Formula & Case & Method & Remark & Net Ir growth per cycle (100 °C) [atoms/nm²] \\
\hline
thermally activated ALD of Ir on the (211) face of iridium by dosing bis(ethene)(cyclopentadienyl)iridium and then N2H4 & doses: 10 Pa for 2 s then 100 Pa for 10 s, with 5 s purges & a mean-field microkinetic model on r2SCAN+rVV10//rev-vdW-DF2 (worse than guessing on published processes) & this model missed its lab check; every site acts as a step edge in the model; the precursor already loosens a ligand as it lands; the model has no sink for the precursor's carbon, so any that stays limits growth; self-limited growth, with solid C favoured; not yet steady & 0.43 \\